Crystal; Space group; Method; Total magnetic moment per atom [μ_B/atom]
In2Te2S; Imm2; r2SCAN+rVV10; 0.00
D03 Co3Fe; -; r2SCAN; 2.14
Ga2Mg2SrN4; Cm; r2SCAN; 0.00
InCr4Se8; F-43m; r2SCAN; 0.85
SnP4O12; Pbcn; r2SCAN; 0.00
Cs2Te5; Cmcm; HSEsol; 0.00
MgNi2Sb; Fm-3m; PBEsol; 0.00
Ni3O4; Cmmm; r2SCAN+U; 0.00
Bi2Pb2Se5; P-3m1; HSE06+D3; 0.00
Cd2TeS; R3m; r2SCAN+rVV10; 0.00
Mn3Co4Si; I4/mmm; r2SCAN; 1.62
chalcopyrite MgGeAs2; -; HSEsol; 0.00